First-principles data

[PBEsol + Landauer transport] N at the (10-13)[1-210] symmetric tilt grain boundary in hcp Ru, interstitial, 4.5 solute atoms per nm² (remark: the same calculation in r2SCAN missed its lab check on pure metals' clean boundaries; may not be converged): additional specific resistance due to the solute = 0.129 fΩ m², area-specific resistance = 0.449 fΩ m², mean probability of electron backscattering at the interface = 44.0 %, Landauer conductance per unit area = 0.9808 ×10¹⁵ S/m²